Mg₃LiCu₂ (P4/mmm, No. 123); OFR2; mean atomic volume 16.4 Å³ per atom
ScHfAu₄Si₂ (Amm2, No. 38), under biaxial strain of -1.6% in the (001) plane; HSE06; mean atomic volume 17.2 Å³ per atom
TiVRh (P2/c, No. 13), under biaxial strain of +3% in the (001) plane; PBEsol; mean atomic volume 14.4 Å³ per atom
Ca₂GdIr (Cmcm, No. 63); SevenNet-0 (machine-learned potential); mean atomic volume 29.8 Å³ per atom